Calculated properties

Crystal	Symmetry	Case	Theory	Seebeck coefficient at 600 K (doping 1e+18 per cm³) [μV/K]	Seebeck coefficient at 600 K (doping 1e+19 per cm³) [μV/K]	Seebeck coefficient at 600 K (doping 1e+20 per cm³) [μV/K]	Seebeck coefficient at 600 K (doping 1e+21 per cm³) [μV/K]
Tl₂Sr(SeO₄)₂	R3̄m	free carriers (electrons)	HSE06 + spin-orbit coupling	-629	-431	-241	-110
BaSrSn	Pnma	free holes	HSE06 + spin-orbit coupling	66	307	146	27